## Y2Si2O7 with an amorphous structure, reaction Y-O + H2O → Y-OH + H-O of one molecule with one Y-O bond, at one 2.31 Å bond picked as typical, with the attacked Y bonded to 7 O, and the leaving O to 1 Si and 2 Y at angles of 87° and 127° to the bond, in the product
r2SCAN+rVV10 results
remark: a learned potential made the glass; other bonds change too; the attacked bond doesn't fully break
distance from the attacked Y to the leaving O: 2.52 Å
distance from the attacked Y to the molecule's O: 2.32 Å
distance from the molecule's O to the transferred H: 2.32 Å
distance from the leaving O to the transferred H: 1.09 Å

## Y2O3 with an amorphous structure, reaction Y-O + HF → Y-F + H-O of one molecule with one Y-O bond, at one 2.19 Å bond picked as typical, with the attacked Y bonded to 6 O, and the leaving O to 4 Y at angles of 107°, 110° and 133° to the bond, in the product
r2SCAN+rVV10 results
remark: a learned potential made the glass; other bonds change too; the molecule falls apart with no barrier; the attacked bond doesn't fully break
distance from the attacked Y to the leaving O: 2.32 Å
distance from the attacked Y to the molecule's F: 2.30 Å
distance from the molecule's F to the transferred H: 3.23 Å
distance from the leaving O to the transferred H: 1.02 Å